PBEsol on HSE06 geometries run on 4H-SiC, Sc atom occupying a Si lattice site complexed with a Cl atom occupying a C lattice site (Sc_Si–Cl_C), 4H polytype, charge -1, spin 1/2, on the hexagonal site of C and the quasi-cubic site of Si, about C1 symmetry, nucleus: Cl with 2 Si at 2.14 to 2.38 Å and 1 Sc at 2.33 Å, part of the defect, 2.38 Å from the atom with the most spin finished: ³⁵Cl nuclear quadrupole coupling constant e²qQ/h = -18.7 MHz, ∫(ρ↑ − ρ↓) dV over the atom's Voronoi cell = 0.028 electrons